Simulation summary

V_O near the SiO2/GaN interface on the polar faces of GaN, SiO2/GaN interface #1 (Ga-polar, (0001)), 1.2 Å on the amorphous SiO2 side, bonded to 1Ga+1Si
functional: HSE06
remark: one site in one model; this method missed its lab check
isotropic Ga-69 hyperfine coupling of the atom with the most spin (charge state +1): 3402.6 MHz